Formula	Symmetry	Theory	Result
Ni12Ta3Ti	P4/mmm	r²SCAN	root-mean-square Fermi velocity 4.35 10⁵ m/s; plasma frequency along a 4.10 eV; plasma frequency along b 4.10 eV; plasma frequency along c 3.93 eV
TaRh	P4/mmm	r²SCAN	root-mean-square Fermi velocity 6.90 10⁵ m/s; plasma frequency along a 7.42 eV; plasma frequency along b 7.42 eV; plasma frequency along c 7.60 eV
Al6Fe5Mn	Cmmm	r²SCAN	root-mean-square Fermi velocity 3.40 10⁵ m/s; plasma frequency along a 3.01 eV; plasma frequency along b 2.64 eV; plasma frequency along c 2.83 eV
NbRh	P4/mmm	r²SCAN	root-mean-square Fermi velocity 6.72 10⁵ m/s; plasma frequency along a 7.62 eV; plasma frequency along b 7.62 eV; plasma frequency along c 7.81 eV
Ir2OsW	Cmcm	r²SCAN	root-mean-square Fermi velocity 5.17 10⁵ m/s; plasma frequency along a 4.39 eV; plasma frequency along b 4.30 eV; plasma frequency along c 4.69 eV
Ni12TiV3	P4/mmm	r²SCAN	root-mean-square Fermi velocity 3.15 10⁵ m/s; plasma frequency along a 3.54 eV; plasma frequency along b 3.54 eV; plasma frequency along c 3.85 eV
Ni2ZrSi	P63/mmc	r²SCAN	root-mean-square Fermi velocity 3.21 10⁵ m/s; plasma frequency along a 4.02 eV; plasma frequency along b 4.02 eV; plasma frequency along c 2.06 eV
Ta3NbNi2	Fd-3m	r²SCAN	root-mean-square Fermi velocity 1.54 10⁵ m/s; plasma frequency along a 2.25 eV; plasma frequency along b 2.25 eV; plasma frequency along c 2.25 eV
CsCl-type CoHf	-	r²SCAN	root-mean-square Fermi velocity 5.97 10⁵ m/s; plasma frequency along a 4.70 eV; plasma frequency along b 4.70 eV; plasma frequency along c 4.70 eV
Al3Cu2	P-3m1	r²SCAN	root-mean-square Fermi velocity 10.67 10⁵ m/s
VRu5Ir2	Amm2	r²SCAN	root-mean-square Fermi velocity 5.28 10⁵ m/s; plasma frequency along a 4.55 eV; plasma frequency along b 5.62 eV; plasma frequency along c 5.66 eV
Mn2Co3Al	Cmmm	r²SCAN	root-mean-square Fermi velocity 3.61 10⁵ m/s; plasma frequency along a 3.70 eV; plasma frequency along b 2.34 eV; plasma frequency along c 3.62 eV
L12 HfIr3	-	r²SCAN	root-mean-square Fermi velocity 5.67 10⁵ m/s; plasma frequency along a 5.95 eV; plasma frequency along b 5.95 eV; plasma frequency along c 5.95 eV
MoRe7Al4	P4mm	r²SCAN	root-mean-square Fermi velocity 3.87 10⁵ m/s; plasma frequency along a 4.19 eV; plasma frequency along b 4.19 eV; plasma frequency along c 1.06 eV
Al3ReTa2	P6_3/mmc	r²SCAN	root-mean-square Fermi velocity 3.63 10⁵ m/s; plasma frequency along a 2.70 eV; plasma frequency along b 2.70 eV; plasma frequency along c 2.45 eV
AlNiTa	Imma	r²SCAN	root-mean-square Fermi velocity 3.03 10⁵ m/s
Co2Si2Zr	I4/mmm	r²SCAN	root-mean-square Fermi velocity 4.96 10⁵ m/s; plasma frequency along a 3.76 eV; plasma frequency along b 3.76 eV; plasma frequency along c 5.58 eV
Al2CoRu2Ti	P3m1	r²SCAN	root-mean-square Fermi velocity 4.16 10⁵ m/s; plasma frequency along a 3.74 eV; plasma frequency along b 3.74 eV; plasma frequency along c 3.10 eV
CuHfNi4	R3m	r²SCAN	root-mean-square Fermi velocity 2.50 10⁵ m/s; plasma frequency along a 3.16 eV; plasma frequency along b 3.16 eV; plasma frequency along c 2.67 eV
Ru5Si	P-62m	r²SCAN	root-mean-square Fermi velocity 3.02 10⁵ m/s; plasma frequency along a 4.05 eV; plasma frequency along b 4.05 eV; plasma frequency along c 4.37 eV
AcAl4	I4/mmm	r²SCAN	root-mean-square Fermi velocity 7.28 10⁵ m/s; plasma frequency along a 5.10 eV; plasma frequency along b 5.10 eV; plasma frequency along c 4.29 eV
ScPtAl	Imma	r²SCAN	root-mean-square Fermi velocity 4.87 10⁵ m/s; plasma frequency along a 4.91 eV; plasma frequency along b 3.61 eV; plasma frequency along c 4.89 eV
MoNi12Zn3	P4/mmm	r²SCAN	root-mean-square Fermi velocity 2.14 10⁵ m/s; plasma frequency along a 3.02 eV; plasma frequency along b 3.02 eV; plasma frequency along c 1.21 eV
Cu3NiTi3W2	I4mm	r²SCAN	root-mean-square Fermi velocity 3.57 10⁵ m/s